First-principles data

We ran r²SCAN+U+rVV10 on a CuZnVO4(11-20) slab (space group R3) and found that its surface energy γ is 0.82 J m⁻².
We ran r²SCAN on the (11-20) face of BaSiF6 (barium fluosilicate) (space group R-3m) and found that its surface energy γ is 0.34 J m⁻².
We ran r²SCAN on Na9Li4Fe3Zr3Ti5O27 (space group P1) and found that its volume is 11.2 A^3/atom.
When BaMgCo4P4 (space group P4/mmm) is calculated with r²SCAN+rVV10, the crystal density is 5.74 g/cm³, the energy relative to competing phases is 38 meV/atom, the atomisation energy per atom is 4.54 eV/atom and the DOS at E_F is 0.44 per eV per atom.
When Bi5Fe3O12 (space group P1) is calculated with r²SCAN+rVV10, the volume is 15.0 A^3/atom.
We ran HSE06 on Lu2AlCr6N9 (space group R-3) and found that its crystal density is 7.69 g/cm³ and its energy relative to competing phases is 110 meV/atom.
We ran r²SCAN on SmGdCrNiSi4 (space group Pmmn) and found that its volume is 17.4 A^3/atom.
When AgBiTeSe (space group R3m) is calculated with AFQMC on cohesion (against r²SCAN+rVV10), the AFQMC correction to E_coh is -0.13 eV/atom.
When InRuO3 (space group P2/c) is calculated with r²SCAN, the volume is 11.4 A^3/atom.
When Ti2Zn3Si (space group Cmcm) is calculated with r²SCAN, the calculated bandgap energy is 0.00 eV.
We ran r²SCAN on TiWO4 (space group C2/m) (remark: without spin-orbit coupling) and found that its calculated bandgap energy is 0.00 eV.
We ran r²SCAN on a Sc6Co8Ir8Si7(110) slab (space group Fm-3m) and found that its surface energy γ is 2.07 J m⁻².
We ran r²SCAN+rVV10 on Sn2Sb2O5 (space group P21/c) and found that its net magnetic moment μ is 0.00 μB/atom.
We ran r²SCAN on a C40 chromium disilicide(0001) slab (space group P6222) (NSP calculation) and found that its surface energy γ is 2.00 J m⁻².
When CaIr5Si3 (space group Pnma) is calculated with r²SCAN, the crystal density is 13.17 g/cm³, the energy relative to competing phases is 42 meV/atom, the atomisation energy per atom is 6.53 eV/atom and the DOS at E_F is 0.30 per eV per atom.
We ran r²SCAN+rVV10 on Ag2InAs (space group Pmm2) (no spin) and found that its crystal density is 7.44 g/cm³, its atomisation energy per atom is 3.11 eV/atom and its DOS at E_F is 0.218 per eV per atom.